First-principles data

purple plague (AuAl2) (Fm-3m), at p = 8 GPa by rev-vdW-DF2 → density of states within about 0.2 eV of the Fermi level 0.296 states/eV per atom, mean Fermi velocity 10.90 10⁵ m/s
TiPt3Si4 (Pm), -1.5% biaxial strain in the (001) plane by PET-MAD-S 1.6 (machine-learned potential) → volume 15.0 Å³/atom
Ru3Ga (Fm-3m) by r²SCAN → density of states within about 0.2 eV of the Fermi level 0.910 states/eV per atom, mean Fermi velocity 2.583 10⁵ m/s, spin polarisation near the Fermi level 29.31 %, largest spin moment on one atom 1.602 μB
SrCaSn2O6 (Imm2) by SevenNet-l3i5 (machine-learned potential) → volume 13.4 Å³/atom
CoVSi2 (P2_1) by GGA-PBEsol → mean distance from the Co site to its 13 nearest neighbours 2.606 Å
Sc2AlGaO6 (Cm), -1.2% biaxial strain in the (010) plane by GGA-PBE (remark: doubtful) → hole mass (harmonic mean over directions) 1.799 m_e
KBiHf2O6 (Amm2) by SCAN → electron effective mass 1.13 m_e
Nb2CSi (R-3m) by PET-OMAD-S (machine-learned potential) → elastic constant C11 241.0 GPa, elastic constant C12 127.6 GPa, elastic constant C13 156.7 GPa, elastic constant C33 281.3 GPa, elastic constant C44 -8.37 GPa
Mg3Zr2O7 (I4/mmm) by GGA-PBEsol → formation energy -2.60 eV/atom
GaAl6N7 (R3m), at p = 5 GPa by GGA-PBEsol → lattice constant a 3.083 Å, lattice constant c 52.86 Å, density 3.774 g/cm³, mean distance to the nearest neighbour 1.882 Å, shortest distance from Al to its first shell of neighbours 1.871 Å, longest distance from Al to its first shell of neighbours 1.886 Å
Sc2InN3 (I4/mmm) by GGA-PBEsol → elastic constant C33 337.0 GPa, elastic constant C44 137.3 GPa, Poisson's ratio (Hill average) 0.229, longitudinal speed of sound in a polycrystal 8.015 km/s, transverse speed of sound in a polycrystal 4.751 km/s, elastic Debye temperature 690.3 K
GeSi5N8 (Pm), under biaxial strain of -1.2% in the (010) plane by PET-OMat-S+D3(BJ) (machine-learned potential) → energy relative to the unstrained cell 4.824 meV/atom, mean in-plane stress, positive in tension -6.158 GPa
HfZr2CN2 (P3m1) by GGA-PBEsol → volume 12.0 Å³/atom
BaSn3O4 (Cm), at p = 2 GPa by rev-vdW-DF2 → hole mass (harmonic mean over directions) 1.131 m_e
RuPBr (P-6m2), at 1 GPa by rVV10 → change in volume -6.029 %
Sr3As4 (Fdd2) by GGA-PBEsol → formation energy -0.96 eV/atom